Computed values

DFT-r2SCAN gives LaY2S4 (lanthanum yttrium sulfide) [#63] a mean atomic volume of 24.1 Å³ per atom.
DFT-HSE06 gives Sr2TiGeO6 [#225] a theoretical smallest direct band-gap energy E_g,dir of 4.46 eV, a theoretical E_g (with SOC) of 4.45 eV, a crystallographic density D_x of 5.73 g/cm3 and an energy relative to competing phases of 32 meV atom⁻¹.